Simulation summary

r²SCAN run on FeYC (I4/mmm) finished: atomic volume = 16.7 Å³/atom
r²SCAN run on ThBeN (Cmcm) finished: total magnetic moment per atom = 0.00 μB/atom
r2SCAN+U run on VCaSiO4 (Imma) finished: atomic volume = 11.0 Å³/atom
PBE run on SnPtI6 (R3) finished: atomic volume = 43.3 Å³/atom
r2SCAN+rVV10 run on AgLiF4 (P21/c) finished: density = 4.39 g cm⁻³, energy above the convex hull of competing phases = 11 meV/atom, cohesive energy = 3.29 eV/atom
r²SCAN run on PNH3Cl3 (Cm) finished: total magnetic moment per atom = 0.00 μB/atom
PBEsol+DMFT at 600 K with a fixed double counting run on SrNi4Cu (P-6m2), double counting: fixed, kelvin: 600 finished: DMFT magnetic-ion character of the band-edge states (lesser of the two edge values, 0 if there is no gap or a broad band defines it) = 0.0 %
r²SCAN run on FeRuP (Pnma) finished: atomic volume = 11.8 Å³/atom